DFT results

We ran HSE06 hybrid DFT on GdLaO₂Te (P3m1, trigonal) and found that its net spin moment is 1.40 μ_B/atom.

When TiTa₅C₃Si₃ (Cm, monoclinic) is calculated with DFT (PBEsol), the shortest C–X distance (X in the first shell) is 2.088 Å and the maximum first-shell C–neighbour separation r_max is 2.336 Å.

When H2CoO2 (P-3m1) (-1.6% biaxial strain in the (0001) plane) is calculated with r2SCAN+rVV10, the net spin moment is 0.60 μ_B/atom.

We ran MACE-MPA-0+D3(BJ) (machine-learned potential) on Mg₃S₂Se (P3m1, trigonal) and found that its ΔH_f is -1.40 eV/atom.